First-principles data

compound  symmetry  case  theory  E_strain [meV per atom]  half-trace of the in-plane stress tensor (compression negative) [GPa]
MgCdSe2  P-4m2  -2.4% biaxial strain in the (001) plane  DFT-r2SCAN  4.873  -1.162